Simulation summary

[r²SCAN on HSE06 geometries] m-ZrO2, oxygen self-interstitial, charge -1, spin 1/2, about C1 symmetry, nucleus: Zr with 8 O at 2.06 to 2.37 Å, 2.36 Å from the atom with the most spin (remark: this charge is never the stable one; the isotropic part is numerically unsure by about 3 MHz; the isotropic part lacks core polarization; in a test radical the isotropic part was over 25% off the all-electron value): isotropic ⁹¹Zr hyperfine coupling a = 4.34 MHz